r²SCAN run on ZrO2 [P42/nmc, #137], tetragonal structure, in tension along [001], other stresses relaxed (remark: past the first instability in r2SCAN) finished: lateral strain ε_lat normal to the plane containing the load axis and [100] at 5% longitudinal tensile strain = -0.5 %, lateral strain ε_lat normal to the plane containing the load axis and [100] at 7.5% longitudinal tensile strain = -0.6 %, lateral strain ε_lat normal to the plane containing the load axis and [100] at 10% longitudinal tensile strain = -0.8 %, lateral strain ε_lat normal to the plane containing the load axis and [100] at 12.5% longitudinal tensile strain = -0.9 %, lateral strain ε_lat normal to the plane containing the load axis and [100] at 15% longitudinal tensile strain = -1.1 %, lateral strain ε_lat normal to the plane containing the load axis and [100] at 17.5% longitudinal tensile strain = -1.2 %
a collision-limit estimate on ωB97M(2)//PBE0-D3(BJ) run on gas-phase reaction Te(SiMe3)Cl → TeCl + SiMe3 (remark: not checked against measurements; spin-orbit coupling is treated only roughly) finished: log10 of the upper-bound first-order rate constant (s⁻¹) in the high-pressure limit at 200 °C = -13.3, log10 of the upper-bound first-order rate constant (s⁻¹) in the high-pressure limit at 300 °C = -7.8, log10 of the upper-bound first-order rate constant (s⁻¹) in the high-pressure limit at 400 °C = -4.0
r²SCAN run on a-In–Ga–Zn–O with cation ratio In:Ga:Zn = 1:3:2, Ga atom (neighbours O at 1.87, 1.89 and 1.89 Å; nearest metal Ga at 2.72 Å; 1.98 Å from the defect) with the most spin in its sphere at an O vacancy holding one H (charge 0; as H on metal; the missing O was bonded to 3 Ga; nearest metals Ga at 1.7 Å, Ga at 2.0 Å, Ga at 2.1 Å, Ga at 3.4 Å and Ga at 3.6 Å) (remark: not checked against measurements; a learned potential made the glass; this method's Ga and In couplings were 30 to 70% too small in two measured radicals; the isotropic part lacks core polarization; this form is never the stable one in HSE06) finished: isotropic average Tr(A)/3 of the ⁶⁹Ga hyperfine tensor = 1749 MHz, ⁶⁹Ga hyperfine tensor principal component with the smallest absolute value = 1684 MHz, intermediate-magnitude principal value of the ⁶⁹Ga hyperfine tensor = 1689 MHz, principal value of A(⁶⁹Ga) with the largest magnitude = 1874 MHz
r2SCAN+rVV10 on rescaled r2SCAN geometries run on WC [P-6m2, #187] finished: E_f = -0.21 eV per atom; vs experiment: formation enthalpy -9.1 kcal/mol (hexagonal)
PBE0-D3(BJ)//ωB97X-D3(BJ) run on gas-phase dissociative ionization e⁻ + GeCl4(NHMe2) → GeCl3(NHMe2)⁺ + Cl + 2 e⁻ (remark: not checked against measurements) finished: 0 K thermochemical limit for the reaction = 9.36 eV
r2SCAN+rVV10 run on NMe2Pr adsorbed on hydroxylated α-Al2O3(0001), with 15.3 bridging OH per nm², undissociated, 0.73 molecules/nm² finished: Bader charge on the adsorbate (net, positive for electron loss) = 0.03 e, vacuum level shift ΔE_vac due to adsorption = -0.15 eV
HISS + one-dimensional multiphonon theory with HSE06 coupling run on 4H-SiC [P63mc, #186], Be(C) center, k configuration on the C sublattice, M(q = 0) = 2 μ_B, M(q = -1) = 1 μ_B (remark: the same atoms are lower as another defect; the spin is unsure; from an extrapolated curve; other routes probably dominate; such values missed their lab check badly, and real capture can be far faster) finished: electron-capture cross section of the 0 charge state at 300 K, direct multiphonon process = 2.5e-21 cm², σ_p (direct multiphonon, 300 K, q = -1) = 6.5e-21 cm²
ωB97M-V/C-PCM//B3LYP-D4 run on the aqueous cleavage of the Si-O bond of Si(OH)F2-OSiH3 (a cluster model of SiO2) by F⁻, 6 further explicit waters, etchant at 1 mol/L, associative path (remark: this method missed its lab check) finished: maximum Gibbs energy rise from the reactants or any minimum to a later transition state at 25 °C = 56.4 kJ mol⁻¹, log10 k (Eyring, per bond, k in s⁻¹, 25 °C, 1 M etchant) = 2.9
RPBE//rev-vdW-DF2 run on conversion of surface-bound cyclo[C(CH2CH2)CHCHCHCH] to cyclo[C(CHCH2)CHCHCHCH] by O adatoms, with OH* as co-product, on Ru(10-11) (remark: only an estimate, as no saddle converged) finished: activation barrier with respect to the separately adsorbed reactants = 1.22 eV
TASK run on V_O with H and F added, near the amorphous HfO2/amorphous InGa3Zn2O8 interface, depth in a-InGa3Zn2O8 = 0.7 Å, relative to interface 1 (remark: one site in one model; shallow levels aren't counted; the passivant doesn't stay bonded at the defect) finished: thermodynamically stable charge state with E_F at the valence band maximum of amorphous InGa3Zn2O8 = 2 e, stable defect charge for the Fermi level at the bottom of the conduction band of amorphous InGa3Zn2O8 = 0.00 e
RPBE run on H at the coincidence interface of Ru(0001) with Ta-terminated WC-type TaN(0001), one solute atom per 1.01 nm², matched at 16:13 surface cells, rotated by 13.9°, TaN strained by 2.2% and 2.2% (remark: the same calculation in r2SCAN missed its lab check; an idealized interface, with no sites tried inside the TaN; the conductor would break within itself first) finished: effect of solute on work of separation, per solute atom, Rice-Wang (positive = cohesion-enhancing, negative = embrittling), TaN-side fracture surface carrying the solute = -1.20 eV
rev-vdW-DF2 run on MoH on the (111) surface of molybdenum (remark: this method missed its lab check) finished: E_form (ref. Mo(s), H2(g)) = -0.42 eV
harmonic transition-state theory on RPBE//rev-vdW-DF2 run on the reaction Ru(acac)2(CO)2* → Ru(CH3C(O)CC(CH3)O)(acac)(CO)2* + H* on Al-terminated RuAl(100) precovered with 1.9 acac per nm², 1.61 nm² cell, acac: acetylacetonate (remark: the barrier may be too high, as the path starts above the reactants' lowest state; any barrier to entering the layer is left out; may be too fast, as any rise to the separated fragments isn't counted) finished: log10 of the reactive sticking probability at 300 °C, assuming no blocking by the layer = -23.8
HSE06 on r2SCAN geometries run on low-density a-InGaZnO4 (ρ = 5.24 g/cm³), O atom (bonded to 2 In and 1 Ga; to 3 In and 1 Ga without the defect; 3.14 Å from the defect) at an O vacancy holding one H (charge -1; as H on metal; the missing O was bonded to 1 In, 2 Ga and 1 Zn; nearest metals Zn at 1.6 Å, In at 2.0 Å, Ga at 2.3 Å, In at 3.2 Å and Ga at 3.4 Å) (remark: such values missed their lab check; a learned potential made the glass; it may ionize in a larger cell; metals trap two of the electrons, and in HSE06 such forms are almost never as stable as charge +1) finished: C_Q(¹⁷O) = 4.57 MHz
transition-state theory on ωB97M-V//r2SCAN+rVV10 run on amorphous Si3N4 with 4.3 NH2 and 4.3 NH per nm², bis(2,4-dimethylpentadienyl)ruthenium adsorbed on a full inhibitor layer of acetylacetone (enol) (bound by Hacac + NH2* → C5H7O2* + NH3; 3.4 per nm²), 1.16 nm² cell, gas at 10 Pa (remark: not checked against measurements; one patch of a glass that a learned potential made; the slab has a lower form; with estimated vibrations) finished: log10 θ_eq of the intact molecule at 250 °C, neglecting reactions = -8.2
r²SCAN run on α-quartz SiO2, As(Si)-V(O) pair, total spin moment of 1 μB in the 0 charge state and 0 μB in the -1 charge state (remark: such barriers missed their lab check, and real ones can be far lower) finished: classical barrier for electron capture at charge state 0 (configuration-coordinate diagram) = 0.05 eV, electron capture barrier from Marcus theory (initial charge state 0) = 0.04 eV, Marcus-theory energy barrier to hole capture, initial charge -1 = 1.48 eV
B3LYP-D4/C-PCM run on the third transition state in the aqueous cleavage of the Si-O bond of SiF2-O in the ring SiF2O(SiH2O)4 (a cluster model of SiO2) by HF with H3O⁺, 3 further explicit waters, etchant at 1 mol/L, its parts already together, associative path; at this point: Si-O breaks finished: r(Si–O_leaving) = 2.190 Å, imaginary frequency (absolute value) = 160 1/cm
ωB97M-V//ωB97X-D3(BJ) run on loss of Cl⁺ from gas-phase SF2Cl⁺ leaving neutral SF2 (remark: not checked against measurements) finished: energy of dissociation at 0 K = 6.00 eV
r2SCAN-D4//ωB97X-D3(BJ) run on electron-impact dissociative attachment of IrO(OH) gas forming Ir(OH) and O⁻ (remark: not checked against measurements; includes a large, rough spin-orbit shift) finished: 0 K thermochemical limit for the reaction = 4.60 eV
BEEF-vdW on rescaled rev-vdW-DF2 geometries run on Al/Rh-terminated RhAl(110) with one Al atom 4.3 Å below the surface replaced by W (remark: the same calculation in rev-vdW-DF2 missed its lab check on pure metals) finished: ΔE_sub (W from W(s), Al to Al(s)) = 3.39 eV
TASK run on O vacancy with added H near the amorphous Al2O3/amorphous InGaZn4O7 interface, depth in a-Al2O3 = 0.1 Å, relative to interface 1 (remark: one site in one model; the passivant doesn't stay bonded at the defect; a nearby site is lower; a lower state of another sort isn't counted; includes a wider rearrangement of the stack; the same calculation in HSE06 missed its lab check) finished: +3/+1 CTL referenced to the VBM of amorphous InGaZn4O7 = 1.08 eV
PBEsol ΔSCF on r2SCAN+rVV10 geometries run on TiN(111) with a complete O monolayer at the would-be N positions and 1/3 ML of H bound to O, C atom (in C2H7N, which has no bond to the surface; bonded to 3 H and N; one of 2 alike) of reacted Sn(NMe2)4 (split into C6H20N3Sn (with H2 from the slab, with no bond to the surface) and C2H7N (with H from the slab, with no bond to the surface)), at a coverage of 1.08/nm² (remark: not checked against measurements; an idealized termination; other products may be lower; the hole is probably overscreened in this small cell) finished: vacuum-referenced C 1s binding-energy shift (using the adsorbate-free surface work function) relative to C bonded to 3 H and N in gaseous Sn(NMe2)4 = -1.32 eV
r2SCAN on r2SCAN+rVV10 geometries run on hydroxylated m-HfO2(-111) slab with 2.3 singly coordinated and 2.3 bridge-bonded OH groups per nm² of surface, F atom (bonded to C; one of 3 alike) of intact adsorbed CF4, at a coverage of 0.76/nm² finished: F Bader charge (ground state) = -0.65 e, Bader charge of F with the core hole (hole charge included) = 0.08 e, ΔN_Bader of the adsorbate (core-hole state minus ground state, overestimates charge transfer) = 0.05, range of initial-state F 1s core-level shifts among like atoms (max − min) = 0.10 eV
detailed balance with unit sticking on rev-vdW-DF2 run on I2 on the mixed nickel/silicon-terminated NiSi (111) surface (remark: this method missed its lab check on binding energies; some starts fell apart, so it may be short-lived) finished: log10(k_des/s⁻¹) at 200 °C = 5.3, log10(k_des/s⁻¹) at 300 °C = 7.0, log10(k_des/s⁻¹) at 400 °C = 8.1